First-principles data

- LaMg2AuGa (I4mm), 197Au Mössbauer spectrum: r2SCAN Au quadrupole splitting -1.08 mm/s, zz component of the Au electric-field-gradient tensor in its principal axis system -10.1 ×10²¹ V/m², asymmetry parameter η of the Au EFG tensor 0.00
- ZnFeIrO6 (zinc iron iridium oxide) (P-31c, No. 163), 193Ir Mössbauer effect: r2SCAN Ir quadrupole splitting -1.31 mm/s, zz component of the Ir electric-field-gradient tensor in its principal axis system -7.46 ×10²¹ V/m², asymmetry parameter η of the Ir EFG tensor 0.94
- Ba5P3 (P63/mcm): r2SCAN+rVV10 magnetic moment per atom 0.0 μB per atom
- FeAs2 (iron arsenide) (Pnnm, No. 58): HSE06 + spin-orbit coupling Seebeck coefficient at zero doping and 600 K with 1/τ(E) ∝ DOS(E) 770 uV/K
- CuInSe2 (copper indium selenide) (P-4m2, No. 115): HSE06 + spin-orbit coupling intrinsic conductivity per unit relaxation time (σ/τ) at T = 600 K 0.0078 ×10¹⁸ per Ω m s, intrinsic conductivity per unit relaxation time (σ/τ) at T = 900 K 0.11 ×10¹⁸ per Ω m s
- CsBiF6 (cesium bismuth fluoride) (R-3, No. 148), point defect Zr_Bi, Δμ at the growth limit of lowest defect ΔH_f: r2SCAN with HSE06 band edges formation energy for E_F in the middle of the band gap 2.18 eV
- bowieite (Rh2S3), r²SCAN-relaxed geometry: G0W0@PBE computed bandgap energy 0.6 eV; vs experiment: band gap 0.8 eV (orthorhombic, thermal gap)
- MgSe2O7 (P-1), at 300 K: r2SCAN phonon frequency below which 90% of the heat is carried for a grain size of 100 nm 260 cm^-1
- ZnZrNb2O8 (zinc zirconium niobium oxide) (P2, No. 3), point defect V_Nb, 1d site at (0.5, 0.89, 0.5), at the chemical potential limit giving the lowest defect formation energy: r2SCAN with HSE06 band edges (remark: further charges may be stable) formation energy in the -4 charge state with the Fermi level at the valence band maximum 15.48 eV
- 6H-ZnS (P63mc), electrons: HSE06 + spin-orbit coupling Seebeck coefficient α for a doping density of 1e+19/cm³ at room temperature -118 uV/K
- BaAuGa2Si (barium gold gallium silicide) (Imm2, No. 44): r2SCAN zz component of the Au electric-field-gradient tensor in its principal axis system 13.5 ×10²¹ V/m², asymmetry parameter η of the Au EFG tensor 0.96
- Sc4PtC2 (scandium platinum carbide) (Cmcm, No. 63): r2SCAN zz component of the Pt electric-field-gradient tensor in its principal axis system 9.06 ×10²¹ V/m², asymmetry parameter η of the Pt EFG tensor 0.62
- MnCu6Zn (P-6m2): r2SCAN + spin-orbit coupling MCA constant 0.074 MJ/m³, magnetic anisotropy energy (MAE) 0.045 meV per magnetic atom
- Au-Zn compound AuZn8 (I4/mmm, No. 139): r2SCAN zz component of the Au electric-field-gradient tensor in its principal axis system 1.73 ×10²¹ V/m², asymmetry parameter η of the Au EFG tensor 0.00, Au quadrupolar coupling constant C_Q (absolute value) 22.8 MHz, highest zero-field quadrupole resonance frequency of the Au nuclei 11.4 MHz
- Y-Co compound YCo (Pm-3m, No. 221): r2SCAN + spin-orbit coupling MCA constant -0.29 MJ/m³, magnetic anisotropy energy (MAE) -0.072 meV per magnetic atom
- Co-Rh-Pt compound CoRhPt6 (P4/mmm, No. 123): r2SCAN average volume of cobalt atoms by Bader partitioning 9.8 Å^3, average volume of rhodium atoms by Bader partitioning 13.4 Å^3, average volume of platinum atoms by Bader partitioning 15.8 Å^3
- Au-Zn compound Au2Zn5 (C2/c, No. 15), 197Au Mössbauer effect: r2SCAN Au quadrupole splitting -1.04 mm/s, zz component of the Au electric-field-gradient tensor in its principal axis system -9.19 ×10²¹ V/m², asymmetry parameter η of the Au EFG tensor 0.66
- Y10Si6B (P-31m, No. 162): r2SCAN zz component of the B electric-field-gradient tensor in its principal axis system -0.11 ×10²¹ V/m², asymmetry parameter η of the B EFG tensor 0.00, B quadrupolar coupling constant C_Q (absolute value) 0.110 MHz, highest zero-field quadrupole resonance frequency of the B nuclei 0.055 MHz
- Al2CrO5 (aluminum chromium oxide) (C2/c, No. 15): r2SCAN + spin-orbit coupling orbital moment per Cr atom for M ∥ [0.63 0 1] -0.033 μ_B, orbital moment per Cr atom for M ∥ [−0.93 0 1] -0.021 μ_B
- La2Pd3PtSb4 (lanthanum palladium platinum antimonide) (P-4m2, No. 115): r2SCAN zz component of the Pt electric-field-gradient tensor in its principal axis system -5.91 ×10²¹ V/m², asymmetry parameter η of the Pt EFG tensor 0.00
- zinc-blende GaAs (F-43m), Sb on Ga's site: HSE06 zero-phonon line energy E_ZPL for capture of a hole by the defect with charge +1 0.76 eV, d_FC (hole capture, initial charge state +1) 0.27 eV, mean phonon energy E_ph for capture of a hole by the +1 charge state 24 meV, lower-bound Huang-Rhys factor for capture of a hole by the defect with charge +1 11.2, classical activation energy for non-radiative capture of a hole by the defect with charge +1 0.22 eV, luminescence peak if a centre of charge +1 captures a hole radiatively 0.49 eV
- Zr4AuC2P (P-6m2, No. 187): r2SCAN elastic constant C44 58.7 GPa
- KPbFeOF6 (P21/m, No. 11): r2SCAN+U 3d orbital population per Fe atom (occupied states) 5.5, centre of gravity of the occupied Fe 3d states with respect to the top of the valence band -5.55 eV, 2p orbital population per O atom (occupied states) 3.7, centre of gravity of the occupied O 2p states with respect to the top of the valence band -4.95 eV, 2p orbital population per F atom (occupied states) 5.7, centre of gravity of the occupied F 2p states with respect to the top of the valence band -2.62 eV
- α-Al2O3, Cl_O-Hf_Al: PBE0 (remark: the host may rearrange around Cl_O–Hf_Al(-2); the host may rearrange around Cl_O(-1)) complex binding energy for Cl_O[1-] + Hf_Al[1-] → (Cl_O–Hf_Al)[2-] (energy cost of separating the pair) 1.75 eV
- Sr-Ga-Al compound Sr8GaAl2 (C2/m, No. 12): r2SCAN asymmetry parameter η of the Ga EFG tensor 0.13
- cubic pyrochlore Cd2Re2O7: optB88-vdW local spin moment on Re 0.00 μ_B
- Gd4CCl6 (Pbam): r2SCAN Weiss constant θ 261 K
- KAuI2 (potassium gold iodide) (R-3m, No. 166): r2SCAN+rVV10 Au quadrupolar coupling constant C_Q (absolute value) 505 MHz, highest zero-field quadrupole resonance frequency of the Au nuclei 252 MHz
- Sc-Co-Pt compound Sc4Co3Pt (Pmmm, No. 47): r2SCAN zz component of the Pt electric-field-gradient tensor in its principal axis system 16.2 ×10²¹ V/m², asymmetry parameter η of the Pt EFG tensor 0.20
- MgHg2Te3 (Cmc21): r2SCAN+rVV10 zz component of the Hg electric-field-gradient tensor in its principal axis system -1.12 ×10²¹ V/m², asymmetry parameter η of the Hg EFG tensor 0.52
- MgW4O12 (magnesium tungsten oxide) (P1, No. 1): r2SCAN+U square root of the per-axis mean-square displacement (MSD) of Mg at 298 K 0.090 Å, square root of the per-axis mean-square displacement (MSD) of W at 298 K 0.056 Å, square root of the per-axis mean-square displacement (MSD) of O at 298 K 0.080 Å
- BaSe3(001) (P-421m) covered by Pd7Se4(100) (P21212): r2SCAN+rVV10 (remark: this method failed a lab check: work of separation) ideal work of separation (W_sep) 1.18 J m-2